Calculated properties

When CaMo(BO3)2 (No. 15) is calculated with r²SCAN+U, the mean-field estimate of the ordering temperature is 6.9 K and the Weiss temperature θW is -6.2 K. When La3CoGaS7 (No. 173) is calculated with DFT (r2SCAN), the mean-field estimate of the ordering temperature is 46 K and the Weiss temperature θW is -58 K. When SrVO(PO4) (No. 15) is calculated with r²SCAN+U, the mean-field estimate of the ordering temperature is 424 K, the Weiss temperature θW is 424 K and the bandwidth of the spin-wave dispersion is 229 meV. When AcRhF7 (No. 4) is calculated with DFT (r2SCAN), the mean-field estimate of the ordering temperature is 14 K, the Weiss temperature θW is -13 K, the bandwidth of the spin-wave dispersion is 7.1 meV and the spin-wave velocity along the fastest direction is 5.7 km s⁻¹.